Calculated properties

OSiO adsorbed on Si-terminated PtSi(011) (axes b < a < c) by rev-vdW-DF2 → q_ads (Bader) -1.58 e, work function change upon adsorption at one adsorbate per 1.58 nm² -0.01 eV, highest adsorbate normal-mode frequency (harmonic approximation) 854 cm^-1
W(CO)6 on a free-standing MoS2 monolayer, 0.72 intact molecules per nm² by r2SCAN+rVV10 → adsorbate net charge from Bader analysis -0.02 e, ΔE_vac on adsorption -0.03 eV